alpha-quartz SiO2 in P3221, Pd replacing Si (Pd_Si) | HSE06 | shortest Pd–O bond length, q = -2: 2.03 Å | Pd dopant offset from the lattice site at q = -2: 0.60 Å | shortest Pd–O bond length, q = -3: 2.06 Å | Pd dopant offset from the lattice site at q = -3: 0.57 Å | shortest Pd–O bond length, q = -4: 2.05 Å | Pd dopant offset from the lattice site at q = -4: 0.92 Å
Ge-terminated Si(001)-(2×1), clean apart from the reaction site, with Ge as the top atomic layer, reaction SiCl2* → SiCl* + Cl* (decomposition of an adsorbed fragment; the group's Cl moves to a surface Ge atom that is bonded to its site) bridging neighbouring atoms of two dimers in one row (Ge and Ge), 2.36 nm² supercell | RPBE//r2SCAN+rVV10 (remark: r2SCAN+rVV10 missed its lab check on barriers; the reference surface relaxed to a lower form) | forward reaction barrier, E_a,fwd: 0.65 eV | ΔE‡_rev: 0.46 eV
single gas-phase pair of neutral Fe and Pb atoms, b = 0 trajectory on the lowest electronic state found, as a function of relative translational energy | scalar-relativistic PBE0 (remark: not checked against measurements) | apsis of the collision at 300 eV: 0.896 Å | apsis of the collision at 1000 eV: 0.661 Å | apsis of the collision at 3000 eV: 0.4818 Å
clean (010)-oriented NiSi surface (Pnma convention, b shorter than a and c), surface Ni atom (bonded to 4 Si, and to Br of the adsorbate; 0.2 Å above the adsorbate-free surface's top heavy atom) beside intact adsorbed SiBr4, adsorbate coverage of 0.89 per nm² | PBEsol ΔSCF on r2SCAN+rVV10 geometries (remark: its lab check passed, but had no case like this; the thin slab distorts; the surface is metastable, as it has a lower form; its calibration, in a metal, may not carry over; at best metastable, as a reacted form is lower) | Ni 2p3/2 core-level binding energy relative to E_F (calibrated against one experimental peak): 852.87 eV
S substituting for Si at the coincidence interface between O-terminated α-quartz SiO2(0001) and B20 CoSi(001), 1.54 nm² of interface per solute atom, surface cell ratio 8:7, relative rotation 0°, residual SiO2 strain 2.9% / 1.8% | r2SCAN (remark: not checked against measurements; an idealized interface, with no sites tried inside the SiO2; the partner has distorted; the host has moments that may be an artifact; the interface was relaxed in a higher electronic state) | solute binding energy at the most stable site relative to a substitutional site in bulk CoSi, negative if bound: -2.27 eV
dissociation of adsorbed CH3CHCH into adsorbed CH2CHCH and an adsorbed H atom on Si-terminated PtSi(011) (axes b < a < c) | RPBE//rev-vdW-DF2 (remark: not checked against measurements) | reaction energy with each species adsorbed separately: -0.51 eV
HCl adsorbed on Ru(0001) | rev-vdW-DF2 (remark: some starts fell apart, so it may be short-lived) | shortest interfacial Cl–Ru bond, adsorbate Cl to surface Ru: 2.58 Å | d(Cl–H) in the adsorbate: 1.31 Å
bare W(110), surface W atom (bonded to 10 W, and to O of the adsorbate; 0.1 Å above the adsorbate-free surface's top heavy atom; one of 2 alike) beside the adsorbed product of the step MoO2Cl2 → MoO2Cl* + Cl*, coverage 0.88 per nm² | r2SCAN+rVV10 (remark: the product may have lower forms) | shortest W–W bond length: 2.69 Å | maximum bond distance r_max(W–W): 3.22 Å | W–O bond length to the adsorbate: 2.04 Å
IrAl in Pm-3m, cleavage on the (100) plane, with a stepped cut in a cell of 4.23 × 4.23 Å | RPBE on rescaled r2SCAN geometries (remark: not checked against measurements) | relaxed cleavage energy (sum over both faces, most stable structure found in r2SCAN): 4.11 J m-2
gas-phase reaction Al(Me-amd)Cl2 → Al(Me-amd)Cl + Cl, Me-amd: N,N'-dimethylacetamidinate | rev-vdW-DF2//PBE0-D3(BJ) (remark: not checked against measurements) | enthalpy change for the reaction at 298 K: 497.5 kJ/mol
L12 Al3Sc(111) / 4 atomic planes of rock-salt TiN(001) / L12 Al3Sc(111) junction, bottom → top, 3:10:3 in-plane cells, strain ε_max = 2.3%, 0° between close-packed rows, aligned leads | r2SCAN (remark: an idealized interface) | vertical distance between the facing atomic planes of TiN and the Al3Sc above it: 2.56 Å | min. N-Al interatomic distance, TiN/Al3Sc (top interface): 2.08 Å | min. N-Sc interatomic distance, TiN/Al3Sc (top interface): 2.35 Å | min. Ti-Al interatomic distance, TiN/Al3Sc (top interface): 2.81 Å | min. Ti-Sc interatomic distance, TiN/Al3Sc (top interface): 3.02 Å
a-InGaZnO (In:Ga:Zn = 1:2:1), nearest metal to an H on metal at interstitial H (charge -1) | r2SCAN (remark: such values missed their lab check; a learned potential made the glass; most sites include a lasting rearrangement of the glass; most sites probably have a lower form) | ⁶⁷Zn nuclear quadrupole coupling constant C_Q (mean absolute value, 8 sites with Zn in that position): 23.4 MHz | smallest absolute ⁶⁷Zn quadrupole coupling constant C_Q among 8 sites occupied by Zn: 12.5 MHz | upper end of the range of ⁶⁷Zn C_Q magnitudes across 8 sites occupied by zinc: 36.1 MHz | standard deviation (1σ) of the magnitude of the ⁶⁷Zn quadrupolar coupling constant C_Q over 8 Zn sites: 7.7 MHz | average absolute value of e²qQ/h (C_Q) for ⁷¹Ga at 5 such sites occupied by gallium: 20.5 MHz | minimum absolute ⁷¹Ga quadrupolar coupling constant C_Q among 5 sites where that atom is Ga: 9.1 MHz
a-GaZnO (Ga:Zn = 1:2), O atom (bonded to 2 Ga and 2 Zn; 3.02 Å from the defect) at interstitial H (charge +1; as a hydroxyl; nearest metals Zn at 2.3 Å, Zn at 2.4 Å, Ga at 2.5 Å, Zn at 2.5 Å and Zn at 2.6 Å) | r2SCAN (remark: not checked against measurements; a learned potential made the glass; without the cell's charged background, about 0.2 eV higher per unit of positive charge; with the core hole its sign may differ) | initial-state O 1s core-level binding energy shift relative to the O average in the defect-free film: 1.04 eV | O 1s binding energy shift without final-state effects, relative to the same atom in the absence of the defect: 0.22 eV
gas-phase DEA reaction CHF3 + e⁻ → CF3 + H⁻ | r2SCAN-D4//ωB97X-D3(BJ) (remark: not checked against measurements) | thermodynamic threshold energy at 0 K: 3.58 eV
InGaZnO4 in P2/m, vacancy of Zn next to interstitial H, Ga and Zn ordered in rows, charge 0, spin 1/2, about C1 symmetry, nucleus: O with 2 Ga at 1.86 to 2.11 Å and 2 Zn at 2.03 Å, 2.69 Å from the atom with the most spin | PBEsol on HSE06 geometries (remark: this charge is never the stable one) | ¹⁷O Fermi contact term: 1.84 MHz | ¹⁷O anisotropic hfi parameter (A∥ − a)/2: -6.86 MHz | oxygen-17 quadrupole coupling constant (QCC): -2.56 MHz | net spin within the atom's Voronoi cell: 0.039 electrons
reaction Al(CH3)3* → Al(CH3)2* + CH3* on Al/Ni-terminated NiAl(110) precovered with 3.7 (Cp) per nm², supercell area of 1.64 nm² | rev-vdW-DF2 (remark: this method missed its lab check on clean surfaces' barriers; the barrier may be too high, as the path starts above the reactants' lowest state; the saddle has no imaginary mode on a rigid slab; the saddle is mainly another motion than the bond's breaking) | transition-state energy referenced to the vapor-phase reactant: 0.57 eV
bare α-Al2O3(0001), recoil ejection of Al from the surface, kick 25° from the outward normal at a random open azimuth to the Al atom, which has 3 Al-O bonds to the surface and is outermost, 1.37 nm² cell at 0 K, one trajectory after a recoil of 18.42 eV | r2SCAN molecular dynamics | Al restoring force (t = 5.58 fs): 4.34 eV/Å | Al restoring force (t = 10.81 fs): 5.80 eV/Å | Al restoring force (t = 16.75 fs): 6.84 eV/Å | Al restoring force (t = 23.59 fs): 2.99 eV/Å | Al restoring force (t = 31.2 fs): 2.86 eV/Å | Al restoring force (t = 41.18 fs): 2.10 eV/Å
the gas-phase ion-pair formation e⁻ + BMe2(NMe3) → BMe(NMe3)⁺ + CH3⁻ + e⁻ | B2GP-PLYP-D3(BJ)//ωB97X-D3(BJ) (remark: not checked against measurements) | thermodynamic threshold energy at 0 K: 8.81 eV
pristine TiN (100) facet, C atom (bonded to 3 C, and to Ti of the surface) of intact adsorbed benzaldehyde, adsorbate coverage of 0.86 per nm² | r2SCAN ΔSCF on r2SCAN+rVV10 geometries (remark: its lab check passed, but had no case like this) | C 1s core-level binding energy relative to E_F (calibrated against one experimental peak): 285.10 eV
L12 ScRh3, cell and coordinates from the r²SCAN meta-GGA | r2SCAN+SOC + Boltzmann transport with a constant mean free path (remark: the same calculation in r2SCAN missed its lab check; the mean Hall coefficient's sign depends on the scattering that is assumed) | low-field ordinary Hall constant at 295 K (positive if hole-like): -0.124 ×10⁻¹⁰ m³/C
Ti2CN in I41/amd, ordered alloy | RPBE on r2SCAN geometries | formation energy from the elements (against diamond): -1.2 eV/atom
gas-phase insertion NbH3Cp2 + SiH2 → NbH2(SiH3)Cp2 | ωB97X-D3(BJ) | Δ‡S at 298 K and 1 bar (singlet PES, referenced to separated reactants): -154.4 J/(mol K) | zero-point energy correction to the activation enthalpy from separated reactants (singlet pathway): 12.9 kJ/mol
indium and niobium co-doped tetragonal-phase HfO2 (P42/nmc), at 6.25% and 6.25% of cation sites, respectively, 0 GPa, Hf28In2Nb2O64 quasirandom supercell, single configuration | HSE06 on r2SCAN+rVV10 geometries (remark: not checked against measurements; the tetragonal cell is distorted, and is tetragonal only on average) | calculated band gap E_g (counting any defect levels): 4.7 eV
aqueous conversion of [Ga(C4H5NO2)(OH)(H2O)4]²⁺ (octahedral, singlet, ligand bound by 1 carbonyl O, protonated at amide N) to [Ga(C4H4NO2)(H2O)5]²⁺ (octahedral, singlet, ligand bound by 1 amide N), balanced by liquid water; ligand, in any protonation state: succinimidate | LC-ωPBE-D3(BJ)/SMD//B3LYP-D4 with no outer waters (remark: not checked against measurements) | standard Gibbs energy change (ΔG°, 25 °C): -10.4 kJ/mol
amorphous SiOCN containing 11 atomic percent hydrogen (modeled as Si40O40N18C10H14), one HCl molecule, deepest energy well in a single cell, centered 2.78 Å from the closest atom of the undisturbed matrix, with a closest contact of 1.80 Å between H and O | r2SCAN+rVV10 (remark: not checked against measurements; the glass is a bond-switching model; for the intact gas, which may also react with the glass) | incorporation energy relative to the isolated gas species (negative if bound): -0.51 eV | solution-energy zero-point correction ΔE_ZPE: 0.05 eV
2H-WSe2 (P63/mmc) with N on 2.08% of the Se sites (6.7×10²⁰ cm⁻³), bulk layered crystal, periodic array of neutral dopants, at the undoped r2SCAN+rVV10 lattice, no spin-orbit coupling | r2SCAN on r2SCAN+rVV10 geometries (remark: not checked against measurements; its carriers are neither clearly free nor bound) | net magnetisation per impurity atom: 0.39 μB | magnetisation projected onto the N atom: 0.06 μB | magnetic moment μ_NN on the neighbors of N: 0.03 μB
the gas-phase dissociation TiCl4(NH3) → TiCl4 + NH3 | ωB97M-V//ωB97X-D3(BJ) (remark: not checked against measurements) | bond dissociation energy (BDE) at 0 K: 0.66 eV
reaction Mo((CH3)3CN)2(N(CH3)2)2* + O* → Mo(CH3C(CH2)(CH3)N)((CH3)3CN)(N(CH3)2)2* + OH* on Mo(110) | RPBE//rev-vdW-DF2 | activation energy relative to the separately adsorbed reactants: 1.47 eV
GaAs in F-43m, ordered alloy with Mg on 1 of 8 Ga sites, neutral Ga7MgAs8 cell of symmetry F-43m, in tension along [111], other stresses relaxed | HSE06 on r2SCAN geometries (remark: not checked against measurements; a rough estimate, from a coarse k-mesh; earlier instabilities weren't tested) | ideal tensile strength estimated at the r2SCAN peak strain: 11.5 GPa
amorphous In-Ga-Zn oxide (In:Ga:Zn = 5:1:3), O atom (bonded to 2 In and 1 Ga at 1.88 to 2.21 Å), defect-free, quenched sample 2 | HSE06 on r2SCAN geometries (remark: such values missed their lab check; a learned potential made the glass) | ¹⁷O NMR quadrupolar coupling parameter C_Q: 4.41 MHz
the gas-phase oxidative addition Ir(CH2CHCH2)(CO)3 + SiH2Cl2 → Ir(CH2CHCH2)(SiH2Cl)Cl(CO)3 | ωB97M-V//ωB97X-D3(BJ) (remark: this method missed its lab check on transition metals' reaction enthalpies) | molar reaction enthalpy Δ_rH at T = 298 K: 10.0 kJ/mol | Gibbs free energy of the products relative to the reactants at 100 °C and 1 bar: 71.2 kJ/mol | Gibbs free energy of the products relative to the reactants at 200 °C and 1 bar: 88.4 kJ/mol | Gibbs free energy of the products relative to the reactants at 300 °C and 1 bar: 105.5 kJ/mol | Gibbs free energy of the products relative to the reactants at 400 °C and 1 bar: 122.5 kJ/mol
splitting of chemisorbed CH3CCHCCH3 into adsorbed CH3CCHCCH2 and a hydrogen adatom on Al-terminated θ-CuAl2(001) | rev-vdW-DF2 (remark: not checked against measurements) | reaction energy with each species adsorbed separately: 0.12 eV